Simulation summary

[r²SCAN] Rb2SrV4O12 [P4/nbm]: isochoric specific heat at 298 K = 0.547 J/(g K)
[r2SCAN + SOC] BaGe7P12 [R-3] (remark: The undoped crystal's own electrons and holes change the coefficient by 10 μV/K or more up to 10¹⁸ per cm³ at 900 K, and the second set's often at heavier doping and lower temperature too. Those values hang on the gap, and on giving electrons and holes the same relaxation time. r2SCAN usually makes a gap too narrow. HSE06 gives these bands a gap of 1.62 eV): undoped carriers of each sign (900 K) = 1.4e+17 per cm³
[r²SCAN] LaYCu₂O₂Se₂ [P4mm]: largest Pockels coefficient = 1.00 pm/V, largest n3r = 19.8 pm/V, largest n3r over the permittivity along the field = 1.28 pm/V
[r2SCAN + SOC] Ag₂HgSiO₄ [Fmm2] (remark: The undoped crystal's own electrons and holes change the coefficient by 10 μV/K or more up to 10²⁰ per cm³ at 300 K, up to 10²¹ at 600 K and up to 10²¹ at 900 K, and the second set's often at heavier doping and lower temperature too. Those values, of which some even have their sign reversed, hang on the gap, and on giving electrons and holes the same relaxation time. r2SCAN usually makes a gap too narrow. HSE06 gives these bands a gap of 1.09 eV): undoped conductivity over relaxation time (300 K) = 0.85 ×10¹⁸ per Ω m s, undoped conductivity over relaxation time (600 K) = 3.4 ×10¹⁸ per Ω m s, undoped conductivity over relaxation time (900 K) = 7.0 ×10¹⁸ per Ω m s